Calculated properties

At the r2SCAN+rVV10 level, a-Ge22Se66S7Te5 (remark: a learned potential made the glass) shows a Born effective charge averaged over Ge atoms of 2.41 e, a Born effective charge averaged over S atoms of -1.41 e, a Born effective charge averaged over Se atoms of -0.70 e and a Born effective charge averaged over Te atoms of 0.53 e.

According to r2SCAN+rVV10, amorphous Al54Ba25Si16Sr5 oxynitride with 12% N (remark: a learned potential made the glass) has a Born effective charge averaged over Al atoms of 2.50 e, a Born effective charge averaged over Ba atoms of 2.63 e, a Born effective charge averaged over N atoms of -2.15 e, a Born effective charge averaged over O atoms of -1.90 e, a Born effective charge averaged over Si atoms of 2.96 e and a Born effective charge averaged over Sr atoms of 2.42 e.

At the r2SCAN+rVV10 level, amorphous Ge48Se32S20 (remark: a learned potential made the glass) shows a Born effective charge averaged over Ge atoms of 2.20 e, a Born effective charge averaged over S atoms of -2.12 e and a Born effective charge averaged over Se atoms of -1.94 e.

According to r2SCAN+rVV10, amorphous 70SnO2–30MgO (mol%) (remark: a learned potential made the glass) has a Born effective charge averaged over Mg atoms of 2.15 e, a Born effective charge averaged over O atoms of -2.02 e and a Born effective charge averaged over Sn atoms of 3.99 e.

At the r2SCAN+rVV10 level, amorphous 83SiO2–17ZrO2 (mol%) (remark: a learned potential made the glass) shows a Born effective charge averaged over O atoms of -1.73 e, a Born effective charge averaged over Si atoms of 3.31 e and a Born effective charge averaged over Zr atoms of 4.31 e.

According to r2SCAN+rVV10, amorphous 59B2O3–23P2O5–18Al2O3 (mol%) (remark: a learned potential made the glass) has a Born effective charge averaged over Al atoms of 2.84 e, a Born effective charge averaged over B atoms of 2.26 e, a Born effective charge averaged over O atoms of -1.54 e and a Born effective charge averaged over P atoms of 3.53 e.

According to r2SCAN+rVV10, amorphous Zr51Ti49 oxide (remark: a learned potential made the glass) has a Born effective charge averaged over O atoms of -2.61 e, a Born effective charge averaged over Ti atoms of 5.02 e and a Born effective charge averaged over Zr atoms of 5.42 e.

At the r2SCAN+rVV10 level, amorphous 42ZrO2–58TeO2 (mol%) (remark: a learned potential made the glass) shows a Born effective charge averaged over O atoms of -2.28 e, a Born effective charge averaged over Te atoms of 4.03 e and a Born effective charge averaged over Zr atoms of 5.26 e.

According to r2SCAN+rVV10, amorphous 67.5SiO2–23.8B2O3–8.6Al2O3 (mol%) (remark: a learned potential made the glass; the cells have voids) has a Born effective charge averaged over Al atoms of 2.74 e, a Born effective charge averaged over B atoms of 2.23 e, a Born effective charge averaged over O atoms of -1.60 e and a Born effective charge averaged over Si atoms of 3.25 e.

At the r2SCAN+rVV10 level, amorphous 74HfO2–18SiO2–8MgO (mol%) (remark: a learned potential made the glass) shows a Born effective charge averaged over Hf atoms of 4.84 e, a Born effective charge averaged over Mg atoms of 2.21 e, a Born effective charge averaged over O atoms of -2.29 e and a Born effective charge averaged over Si atoms of 3.46 e.

At the r2SCAN+rVV10 level, amorphous Al49Si28Hf23 oxide (remark: a learned potential made the glass) shows a Born effective charge averaged over Al atoms of 2.85 e, a Born effective charge averaged over Hf atoms of 4.50 e, a Born effective charge averaged over O atoms of -1.92 e and a Born effective charge averaged over Si atoms of 3.32 e.

At the r2SCAN+rVV10 level, a-Ge32As7Se61 (remark: a learned potential made the glass) shows a Born effective charge averaged over As atoms of 1.17 e, a Born effective charge averaged over Ge atoms of 2.34 e and a Born effective charge averaged over Se atoms of -1.35 e.

At the r2SCAN+rVV10 level, a-As34S34Se32 (remark: a learned potential made the glass) shows a Born effective charge averaged over As atoms of 1.90 e, a Born effective charge averaged over S atoms of -1.16 e and a Born effective charge averaged over Se atoms of -0.79 e.

At the r2SCAN+rVV10 level, amorphous Ti51Ba49 oxide (remark: a learned potential made the glass) shows a Born effective charge averaged over Ba atoms of 2.79 e, a Born effective charge averaged over O atoms of -2.25 e and a Born effective charge averaged over Ti atoms of 4.00 e.

According to r2SCAN+rVV10, amorphous 75SiO2–16.9Al2O3–8.1B2O3 (mol%) (remark: a learned potential made the glass) has a Born effective charge averaged over Al atoms of 2.67 e, a Born effective charge averaged over B atoms of 2.17 e, a Born effective charge averaged over O atoms of -1.62 e and a Born effective charge averaged over Si atoms of 3.18 e.

At the r2SCAN+rVV10 level, amorphous 79SiO2–21CaO (mol%) (remark: a learned potential made the glass) shows a Born effective charge averaged over Ca atoms of 2.31 e, a Born effective charge averaged over O atoms of -1.66 e and a Born effective charge averaged over Si atoms of 3.16 e.

At the r2SCAN+rVV10 level, amorphous 67.5SnO2–32.5In2O3 (mol%) (remark: a learned potential made the glass) shows a Born effective charge averaged over In atoms of 3.35 e, a Born effective charge averaged over O atoms of -2.11 e and a Born effective charge averaged over Sn atoms of 4.03 e.

At the r2SCAN+rVV10 level, amorphous Ga50In31W19 oxide (remark: a learned potential made the glass) shows a Born effective charge averaged over Ga atoms of 3.04 e, a Born effective charge averaged over In atoms of 3.48 e, a Born effective charge averaged over O atoms of -2.03 e and a Born effective charge averaged over W atoms of 5.30 e.

At the r2SCAN+rVV10 level, a-C65B28H7 (mass density 3.063 g cm⁻³) (remark: a learned potential made the glass; the glass is under strong stress) shows a Born effective charge averaged over B atoms of 0.98 e, a Born effective charge averaged over C atoms of -0.42 e and a Born effective charge averaged over H atoms of -0.15 e.

According to r2SCAN+rVV10, a-Si0.94Ca0.06O0.739N0.801 (remark: a learned potential made the glass) has a Born effective charge averaged over Ca atoms of 2.41 e, a Born effective charge averaged over N atoms of -2.23 e, a Born effective charge averaged over O atoms of -1.89 e and a Born effective charge averaged over Si atoms of 3.24 e.

At the r2SCAN+rVV10 level, amorphous 54HfO2–24SiO2–11SrO–11ZrO2 (mol%) (remark: a learned potential made the glass) shows a Born effective charge averaged over Hf atoms of 4.75 e, a Born effective charge averaged over O atoms of -2.24 e, a Born effective charge averaged over Si atoms of 3.46 e, a Born effective charge averaged over Sr atoms of 2.63 e and a Born effective charge averaged over Zr atoms of 4.89 e.

According to r2SCAN+rVV10, amorphous Sb24S76 (remark: a learned potential made the glass) has a Born effective charge averaged over S atoms of -0.92 e and a Born effective charge averaged over Sb atoms of 2.92 e.

According to r2SCAN+rVV10, amorphous Ti45Zn31Ba15Ta9 oxide (remark: a learned potential made the glass) has a Born effective charge averaged over Ba atoms of 2.90 e, a Born effective charge averaged over O atoms of -2.35 e, a Born effective charge averaged over Ta atoms of 5.88 e, a Born effective charge averaged over Ti atoms of 4.60 e and a Born effective charge averaged over Zn atoms of 2.27 e.

At the r2SCAN+rVV10 level, amorphous 63.9In2O3–36.1SnO2 (mol%) (remark: a learned potential made the glass) shows a Born effective charge averaged over In atoms of 3.27 e, a Born effective charge averaged over O atoms of -2.13 e and a Born effective charge averaged over Sn atoms of 4.00 e.